DFT results

W on Nb's site in amorphous NbN, mean over sites by PBEsol on r2SCAN geometries (remark: not checked against measurements; a learned potential made the glass; the electronic state varies in some hops; sites were chosen for an easy hop of the host's atom) -> barrier to jump into a neighbouring Nb vacancy 1.58 eV, ΔQ relative to Nb self-diffusion (ΔEm − Eb, vacancy mechanism, Eb > 0 for attraction) 0.09 eV
Rh on Nb's site in amorphous NbN, mean over sites by PBEsol on r2SCAN geometries (remark: not checked against measurements; a learned potential made the glass; some hops end in hardly any well; sites were chosen for an easy hop of the host's atom) -> barrier to jump into a neighbouring Nb vacancy 0.84 eV, ΔQ relative to Nb self-diffusion (ΔEm − Eb, vacancy mechanism, Eb > 0 for attraction) -0.61 eV
substitutional Mo on the Nb site in amorphous NbN, sample mean, one value per site by RPBE on r2SCAN geometries (remark: not checked against measurements; a learned potential made the glass; the electronic state varies in some hops; sites were chosen for an easy hop of the host's atom) -> barrier to jump into a neighbouring Nb vacancy 1.44 eV, ΔQ relative to Nb self-diffusion (ΔEm − Eb, vacancy mechanism, Eb > 0 for attraction) 0.13 eV
substitutional Cu on the Nb site in amorphous NbN, sample mean, one value per site by PBEsol on r2SCAN geometries (remark: not checked against measurements; a learned potential made the glass; some hops end in hardly any well; only 2 sites gave a value; sites were chosen for an easy hop of the host's atom) -> barrier to jump into a neighbouring Nb vacancy 0.17 eV
substitutional Mo on the Nb site in amorphous Ni₆₀Nb₄₀, sample mean, one value per site by PBEsol on r2SCAN geometries (remark: not checked against measurements; a learned potential made the glass; only 2 sites gave a value; sites were chosen for an easy hop of the host's atom) -> barrier to jump into a neighbouring Nb vacancy 1.22 eV